First-principles data

We ran r2SCAN on cubic La6Pb2CN (#225) and found that its density is 7.59 g/cm³, its energy above competing phases is -2 meV/atom, its cohesive energy is 5.00 eV/atom and its states at Fermi level is 0.58 per eV per atom.
When triclinic Fe4O5(OH)3 (#1) is calculated with r2SCAN+rVV10, the density is 4.46 g/cm³ and the cohesive energy is 4.73 eV/atom.
We ran a fit to the RPA's screening (on r2SCAN's bands) on cubic Tl2SeCl6 (#225) and found that its inverse range of the screening is 1.24 Å⁻¹.
Experiment gives BaSO4 (Pnma) a formation enthalpy of -1473.2 kJ/mol (298 K). We ran HSE06 on BaSO4 (C2/c) and found that its formation energy is -2.31 eV/atom.
When cubic Cs2Ra2Pt3 (#199) is calculated with r2SCAN, the density is 8.75 g/cm³, the energy above competing phases is 192 meV/atom and the cohesive energy is 3.40 eV/atom.
When rhombohedral LiY2CuSe4 (#166) is calculated with HSE06, the theoretical band gap is 1.18 eV.
We ran r2SCAN on orthorhombic UCoB4 (#55) and found that its largest atomic moment is 1.52 μB, its magnetisation is 0.00 T, its size of the spin polarisation at Fermi level is 0.0 % and its lead of parallel spins over the best other order is -26 meV per magnetic atom.
We ran r2SCAN on hexagonal NaInTeSe (#194) and found that its density is 5.22 g/cm³, its energy above competing phases is 60 meV/atom and its cohesive energy is 2.89 eV/atom.
We ran r2SCAN+U on cubic Ni2TiO4 (#227) and found that its theoretical least direct gap is 3.61 eV.
When trigonal VFe3Si2 (#164) is calculated with r2SCAN, the magnetic moment is 0.00 μB/atom.
When cubic LiNi3B (#221) is calculated with r2SCAN, the volume is 10.7 Å³/atom.
When monoclinic Ca2WPN5 (#9) is calculated with r2SCAN, the formation energy is -1.02 eV/atom.
We ran r2SCAN+rVV10 on CsMn2Be2As3 (P4mm) and found that its lead of the best altermagnetic order over the best other is -0.1 meV per magnetic atom, its mean altermagnetic splitting is 0.211 eV and its largest altermagnetic splitting is 0.74 eV.
We ran r2SCAN on tetragonal KCu2IBr2 (#115) and found that its volume is 27.2 Å³/atom.
We ran r2SCAN+rVV10 on trigonal Eu2CuZnSn2 (#156) and found that its bulk modulus is 51 GPa.
Experimentally, K2Ti6O13 (C2/m) has a band gap of 3.5 eV (powder). When jeppeite (K2Ti6O13) is calculated with r2SCAN+rVV10, the theoretical least direct gap is 3.39 eV.
When trigonal TlHgCl3 (#152) is calculated with r2SCAN+rVV10, the bulk modulus is 16 GPa.
As measured, CuInTe2 (I-42d) has a band gap of 0.96 eV (chalcopyrite, 300 K). We ran HSE06 on tetragonal CuInTe2 (#122) and found that its theoretical least direct gap is 0.97 eV.
When NaMnCrO4 (Pnma) is calculated with r2SCAN+U, the largest atomic moment is 2.77 μB, the magnetisation is 1.03 T and the lead of parallel spins over the best other order is 1 meV per magnetic atom.
We ran r2SCANh on rhombohedral GaAlP2 (#160) and found that its volume is 20.3 Å³/atom.
We ran HSE06 on tetragonal CrB2O6 (#121) and found that its theoretical least direct gap is 2.56 eV.
When cubic Cs2AgFeF6 (#225) is calculated with HSE06, the magnetic moment is 0.00 μB/atom.
We ran r2SCAN on CsNaZrF6 (F-43m) and found that its density is 3.55 g/cm³, its energy above competing phases is 34 meV/atom and its cohesive energy is 5.05 eV/atom.
We ran the RPA on formation and cohesion (on PBEsol's orbitals) on calcite-type ScBO3 (#167) and found that its cohesive energy by the RPA is 6.52 eV per atom and its formation energy by the RPA is -3.25 eV per atom.
We ran r2SCAN on LaOsIrB2 (C2/c) and found that its bulk modulus is 197 GPa.
We ran r2SCAN on monoclinic MnFe3Al2 (#12) and found that its volume is 12.7 Å³/atom.
When U2BeB (Cm) is calculated with PBE, the volume is 14.5 Å³/atom.
Experimentally, LiBr (Fm-3m) has a density of 3464 kg/m³ (298 K) and a cohesive energy of 3.246 eV per atom (298 K). When rock salt LiBr is calculated with r2SCAN, the density is 3.50 g/cm³, the energy above competing phases is 7 meV/atom and the cohesive energy is 3.19 eV/atom.
When monoclinic Cs2BeSiS4 (#5) is calculated with PBE, the density is 2.97 g/cm³, the energy above competing phases is -20 meV/atom and the cohesive energy is 3.91 eV/atom.
When elpasolite Rb2NaAlF6 (#225) is calculated with r2SCAN, the density is 3.93 g/cm³, the energy above competing phases is -53 meV/atom and the cohesive energy is 4.60 eV/atom.
We ran HSE06 on orthorhombic NaBO2 (#36) and found that its magnetic moment is 0.00 μB/atom.
We ran r2SCAN on MnVO4 (Imma) and found that its volume is 10.3 Å³/atom.